α-gallium nitride, substitutional Mo on the Ga site (Mo_Ga), total magnetic moment 1 μB for q = +2 and 2 μB for q = +1 by DD-r²SCAN + one-dimensional multiphonon theory with HSE06 coupling (remark: from an extrapolated curve; other routes probably dominate; such values missed their lab check badly, and real capture can be far faster) -> hole trapping cross-section at 300 K, direct multiphonon mechanism, trap charge +1 before capture 1.4e-22 cm²
monoclinic HfO2 in P21/c, Re on Hf's site, net spin 0 μB at charge +3 and 1 μB at charge +2 by r²SCAN + one-dimensional multiphonon theory with HSE06 coupling (remark: the host also self-traps holes; the repulsion is overstated; such values missed their lab check badly, and real capture can be far faster) -> hole trapping cross-section at 300 K, direct multiphonon mechanism, trap charge +2 before capture 4.5e-23 cm²
c-silicon, Sb–vacancy pair (E center) (Sb_Si–Va_Si), total magnetic moment 0 μB for q = +1 and 1 μB for q = 0 by r²SCAN + one-dimensional multiphonon theory with HSE06 coupling (remark: the spin is unsure; such values missed their lab check badly, and real capture can be far faster) -> hole trapping cross-section at 300 K, direct multiphonon mechanism, trap charge 0 before capture 1e-14 cm²
4H-silicon carbide in P6₃mc, Ni interstitial (Niᵢ), total magnetization (μB): 2 for q = +2, 1 for q = +1, metastable minimum for q = +1 by DD-r²SCAN + one-dimensional multiphonon theory with HSE06 coupling (remark: such values missed their lab check badly, and real capture can be far faster) -> hole trapping cross-section at 300 K, direct multiphonon mechanism, trap charge +1 before capture 5.3e-17 cm²